Calculated properties

At the r2SCAN, on the structure from HSE06 level, CdIn2S4 (Fd-3m) shows an electronic permittivity in r2SCAN of 6.35. As measured, it has an electronic permittivity of 6.5. According to r2SCAN, on the structure from r2SCANh, chalcopyrite ZnSiAs2 (I-42d) has an electronic permittivity in r2SCAN of 10.96. When it is measured, the electronic permittivity is 10.475 (along c).